Computed values

Task: estimate the DFT-LDA result for the (001) surface of Sr2SnBi2 in Cmc21.
Answer: E$_{surf}$ 0.5 J/m^2

Task: estimate the r2SCAN+rVV10 result for a (211)-oriented Zr$_3$In surface in P4/mmm, No. 123.
Answer: electron work function 3.7 eV

Task: estimate the r2SCAN, from the optical spectrum result for MnRhBe$_2$ in Fm$\bar{3}$m, No. 225.
Answer: Drude plasma energy ħω_p 6.06 eV

Task: estimate the Boltzmann equation in r2SCAN result for rhombohedral perovskite BiAlO$_3$.
Answer: proportion of κ$_L$ due to wave-like phonon tunnelling at 300 K (Boltzmann equation, r2SCAN) 12.04 %, maximum-to-minimum directional phonon thermal conductivity ratio at 300 K from the r²SCAN functional 1.09, minimum over directions of the r2SCAN lattice thermal conductivity (LTC) at 300 K 4.66 W/m·K, r2SCAN average phonon linewidth-to-frequency ratio at 300 K 3.7 % and directionally averaged lattice thermal conductivity κ$_L$ at 300 K from the r2SCAN phonon BTE 4.80 W/m·K

Task: estimate the PBEsol with the coupling to phonons result for MoCoB$_2$ in Pnma, No. 62.
Answer: electronic heat capacity coefficient γ$_{el}$ 9.71 mJ/(mol K²)

Task: estimate the r²SCAN result for TiTaN in P4/nmm, No. 129.
Answer: shear modulus of elasticity 100 GPa and modulus of elasticity 265 GPa

Q: What does Boltzmann equation in r2SCAN+rVV10 give for BaAgP in P6$_3$/mmc, No. 194?
A: The proportion of κ$_L$ due to wave-like phonon tunnelling at 300 K (Boltzmann equation, r2SCAN) is 2.06 %, the ratio of maximum to minimum directional lattice thermal conductivity at 300 K from the Boltzmann transport equation with the r2SCAN functional is 1.02, the lattice thermal conductivity along the least conductive direction at 300 K (BTE, r2SCAN) is 4.25 W/m·K, the average frequency-normalised phonon linewidth at 300 K (Boltzmann transport, r2SCAN) is 1.26 % and the directionally averaged lattice thermal conductivity κ$_L$ at 300 K from the r2SCAN phonon BTE is 4.28 W/m·K.

Task: estimate the r2SCAN+rVV10 result for Pr$_3$RuGe$_2$ in Pnma, No. 62.
Answer: volume per atom 25 Å3/atom